Simulation summary

* BaSrCuO2Br(11-20) surface [R3m], 6.1 Å thick film: LDA electron affinity (EA) 1.9 eV
* Sn4As3 [R-3m], (10-11) surface, 7.0 Å film: PET-MAD-S 1.6 (machine-learned potential) surface energy γ 0.5 J/m²
* Mg2ZnO3 [I4/mmm], N_{O} (next to 2 Mg and 4 Zn), biaxial ε_∥ = +0.75% on (001), 16.7% N: HSE06 (remark: doubtful) cell spin magnetic moment 0.038 μB, largest on-site spin moment 0.066 μB
* Ti2NbCo8Al [Pmm2], neutral Nb_{Ti} (next to 12 Co, 2 Nb and 2 Ti), vs. pure elements, 24 atoms/cell: PBEsol formation energy 0.5 eV
* SbNi2AlO6 [R3], neutral Ni vacancy (site 1 of 2), 40-atom cell, from the pure elements: PBE formation energy 1.2 eV
* TaW2 [P-3m1]: PBEsol (remark: doubtful) average Fermi velocity 7.272 10⁵ m/s
* Zr2Ag(001) surface [I4/mmm], 17.9 Å thick film: r²SCAN (remark: doubtful: it includes the strain energy of another functional's geometry) surface energy γ 2.4 J/m²
* Cu3Co3S4Se2 [P3m1], Zn_{Co} (site 2 of 3), 1/9 substitution: PBE mean density of states in a window of roughly ±0.4 eV centred on E_F 0.676 states/eV per atom, spin polarization near E_F -9.30 %, cell spin magnetic moment 4.289 μB, largest on-site spin moment 0.925 μB
* BaCaF4 [R-3m]: PBEsol cell volume per atom 16 Å3/atom
* SnZnTe2 [R3m], atomically thin sheet, 2-layer slab: HSE06@PBE (remark: doubtful) ionization energy 5.9 eV
* Be5Pd [Cm], neutral V_{Be} (site 3 of 3), Pd-rich chemical potentials, 36 atoms per supercell, biaxial ε_∥ = -0.5% in (110): PET-OMat-S (machine-learned potential) formation energy 1.2 eV
* quartz (SiO2) [P3221], (0001) face, 5.5 Å thick film: PBEsol ⟨d_NN⟩ 1.578 angstrom, height difference between the highest and lowest nuclei in the film 4.476 angstrom, minimum nearest-neighbour distance 1.525 angstrom
* Si4CGe3 [Amm2], neutral V_{Ge} (site 2 of 2), periodic cell with 32 atoms: LDA mean density of states in a window of roughly ±0.4 eV centred on E_F 0.189 states/eV per atom
* Si2P2S [Cmc21]: PBEsol formation enthalpy -0.3 eV/atom
* Hf4TiS2Se8 [P3m1], neutral S_{Hf} (site 1 of 4), vs. pure elements, 45 atoms/cell: PET-OMAD-S (machine-learned potential) (remark: doubtful: it includes the strain energy of another functional's geometry) formation energy 5.2 eV
* GaAl2 [I4/mmm], (001) surface, 5.9 Å film: PBE ⟨d_NN⟩ 2.924 angstrom, height difference between the highest and lowest nuclei in the film 4.323 angstrom, minimum nearest-neighbour distance 2.924 angstrom
* GaP [P3m1], Ge_{P}, 1/18 substitution: LDA (remark: doubtful: it includes the strain energy of another functional's geometry) energy of substitution 1.5 eV
* WGeSi(110) surface [I4mm], 9.2 Å thick film: PBEsol ⟨d_NN⟩ 2.547 angstrom, height difference between the highest and lowest nuclei in the film 7.271 angstrom, minimum nearest-neighbour distance 2.493 angstrom
* LaAuSn [P63mc], Li_{Au}, biaxial ε_∥ = +1.2% on (0001), 16.7% Li: PBEsol mean density of states in a window of roughly ±0.4 eV centred on E_F 0.236 states/eV per atom
* CoNi3Si8 [Pmmm]: SevenNet-0 (machine-learned potential) formation enthalpy -0.4 eV/atom
* ZrSi2 [Fddd], neutral Zr vacancy, 36-atom cell: r²SCAN mean density of states in a window of roughly ±0.4 eV centred on E_F 0.373 states/eV per atom
* SnMoS4 [P-6m2], neutral Sn_{i}, vs. pure elements, 24 atoms/cell: MACE-MPA-0 (machine-learned potential) (remark: doubtful: it includes the strain energy of another functional's geometry) formation energy 1.2 eV
* TaNbO5(010) surface [P21/m], 9.6 Å thick film: r²SCAN ionization energy 6.5 eV
* AlGaSbBi [I212121]: HSE06 (remark: doubtful: it includes the strain energy of another functional's geometry) ΔE_mix vs. I-42d Ga2SbBi and I-42d Al2SbBi 5.926 meV per atom
* HfZrGe2O8 [P422], neutral Ge vacancy, 24-atom cell: PBEsol mean radial displacement of the defect's first coordination shell (positive outward) 0.108 angstrom, largest displacement of a host atom 0.163 angstrom
* Al5P2As3(100) surface [I-4m2], 4.0 Å thick film: PBEsol ionization energy 5.7 eV
* ScS, (110) film, about 11 Å thick, with La for the outermost Sc: PBEsol ⟨d_NN⟩ 2.557 angstrom, height difference Δz between the highest and lowest atoms 9.538 angstrom, minimum distance d_min from a substitution site to any atom in the rest of the slab 2.578 angstrom
* Al5GaP6 [P31m]: GFN1-xTB (tight binding) ΔE_mix vs. P63mc GaP and P63mc AlP -26.65 meV per atom
* TiHf2Si6 [C222], neutral V_{Hf}, vs. pure elements, 36 atoms/cell: PBEsol formation energy 4.3 eV
* zincblende BN(110) surface, 5.1 Å thick film: RPBE electron affinity (EA) 3.7 eV; vs experiment: BN (cubic, F-43m): electron affinity = -0.3 eV
* SrHfTe6 [Amm2], sheet, 1 layer: r²SCAN+D3(BJ)-ATM (remark: doubtful) vacuum work function 4.5 eV
* MgGeN2(11-20) surface [P3m1], 4.8 Å thick film: revPBE+D3(BJ) (remark: doubtful: it includes the strain energy of another functional's geometry) surface energy γ 1.8 J/m²